## KCdI3 [Pm-3m]
r2SCAN meta-GGA results
computed band-gap energy: 0.2 eV

## In4GaN2As3 [R3m]
DFT (PBE) results
computed band-gap energy: 0.0 eV

## CrSBr, sheet, -1.2% uniaxial strain in its plane, at right angles to a shortest lattice vector
HSE06 hybrid DFT results
computed band-gap energy: 1.8 eV

## AsSbSTe2, sheet
DFT-LDA results
computed band-gap energy: 0.8 eV

## MnP-type iron(III) phosphide, (001) plane strained biaxially by +2%
rev-vdW-DF2 results
remark: not the ground state
computed band-gap energy: 0.0 eV

## tetragonal Al4Sr [I4/mmm, No. 139]
DFT (PBEsol) results
computed band-gap energy: 0.0 eV

## h-BN [P63/mmc], at 6 GPa
GW (G0W0 from LDA) results
computed band-gap energy: 4.2 eV
expt.: BN (hexagonal, P63/mmc) at ambient pressure: band gap 6.4 eV (approximate)

## tetragonal AlSc2InN4 [I-4m2, No. 119]
rSCAN results
computed band-gap energy: 1.8 eV

## rhombohedral AlYS3 [R-3c, No. 167]
GW (G0W0 from PBE) results
computed band-gap energy: 2.5 eV

## tetragonal HfAl2CaO6 [P4/mmm, No. 123]
DFT (PBEsol) results
computed band-gap energy: 2.1 eV

## monoclinic PbCd5Te6 [C2/m, No. 12]
revTPSS results
computed band-gap energy: 0.0 eV

## YHf2Zr [Pmm2], +2.4% uniaxial strain along [001]
DFT (PBEsol) results
computed band-gap energy: 0.0 eV

## BaCaAsI [Pmm2], on the lattice of BaCaPI
HSE06 hybrid DFT results
computed band-gap energy: 1.3 eV

## monoclinic Sn4Ni3 [C2/m, No. 12], -1% uniaxial strain parallel to [001]
DFT (PBEsol) results
computed band-gap energy: 0.0 eV
expt.: unstrained Sn4Ni3 (C2/m): band gap 0 eV (metallic, no gap)

## cubic CuHf2 [Fd-3m, No. 227]
DFT (PBE) results
computed band-gap energy: 0.0 eV

## monoclinic SnZn3Ag3Ge [Pm, No. 6]
DFT (PBEsol) results
computed band-gap energy: 0.0 eV

## monoclinic Zr2Hf2Si3Ge [Pm, No. 6], (001) plane strained biaxially by -1.2%
DFT (PBEsol) results
computed band-gap energy: 0.0 eV

## MoReTe4 [P-6m2], at 1.5 GPa
rVV10 results
computed band-gap energy: 0.0 eV

## trigonal HfSSe [P3m1, No. 156], +1.5% uniaxial strain parallel to [1-100]
HSE06@PBE results
computed band-gap energy: 1.3 eV

## rock salt caesium bromide [Fm-3m, No. 225], at p = 2 GPa
GW (G0W0 from PBE) results
computed band-gap energy: 7.1 eV
expt.: CsBr (CsCl type, Pm-3m) at ambient pressure: band gap 7.3 eV (mostly low-temperature values)

## BaCaTi2O6 [Cmcm], on the lattice of SrCaTi2O6
DFT (PBE) results
computed band-gap energy: 2.0 eV

## tetragonal Pd6PtCo7 [P4/mmm, No. 123], at p = 12 GPa
DFT (PBEsol) results
computed band-gap energy: 0.0 eV

## monoclinic ferroelectric SnPS3
rVV10 results
computed band-gap energy: 1.8 eV

## monoclinic Cd4SeSTe2 [Pm, No. 6]
HSE06 hybrid DFT results
computed band-gap energy: 0.7 eV

## antifluorite dimagnesium plumbide, in the unit cell of Mg2Sn
DFT (PBEsol) results
computed band-gap energy: 0.0 eV

## rock-salt RbCl [Fm-3m], +1.5% biaxial strain in the (001) plane
HSE06 hybrid DFT results
computed band-gap energy: 6.2 eV
expt.: unstrained RbCl (Fm-3m): band gap 8.3 eV

## ScB4N5 [R3m]
HSEsol results
computed band-gap energy: 2.4 eV

## SnO2 [P63/mmc]
DFT (PBEsol) results
computed band-gap energy: 1.6 eV
expt.: SnO2 (phase not stated): band gap 3.6 eV (macroscopic bulk)

## MgSn5O6 [Cm], +1.6% uniaxial strain along [010]
HSE06+D3(BJ) results
computed band-gap energy: 1.9 eV

## cubic Laves phase Fe2Lu, antiferromagnetic order between adjacent (001) planes
LDA (VWN) results
computed band-gap energy: 0.0 eV

## trigonal LaAgOS (lanthanum silver oxysulfide) [P3m1, No. 156]
HSE06 hybrid DFT results
computed band-gap energy: 1.1 eV

## orthorhombic Zr3HfO8 [Pmm2, No. 25], (010) plane strained biaxially by +1%
HSE06@PBE results
computed band-gap energy: 6.1 eV